First-principles data

formula	symmetry	case	functional	change in total magnetic moment of the cell on adding one F atom [Bohr magnetons]
Ta2MgN4	Cmcm, No. 63	F_i defect	r²SCAN	0.00